First-principles data

With HISS, we obtain for a Ga vacancy with added 3 H near the interface of Si3N4 on the polar faces of Al0.25Ga0.75N (within Al0.25Ga0.75N at 3.2 Å from interface 1, formed by Si3N4 and the metal-polar (0001) surface of Al0.25Ga0.75N) (remark: one site in one model; shallow levels aren't counted) a thermodynamically stable charge state for E_F at the Al0.25Ga0.75N valence band maximum of 1 e and a thermodynamically stable charge state at E_F = E_CBM in Al0.25Ga0.75N of 0.00 e.
Calculations on Mg on Ga's site near the interface of Al2O3 on Al0.25Ga0.75N(0001) (3.5 Å into the Al0.25Ga0.75N from interface 1, the Ga face, (0001), of Al0.25Ga0.75N against Al2O3) with HSE06 (remark: one site in one model; shallow levels aren't counted) yield a thermodynamically stable charge state for E_F at the Al0.25Ga0.75N valence band maximum of 1 e and a thermodynamically stable charge state at E_F = E_CBM in Al0.25Ga0.75N of -1 e.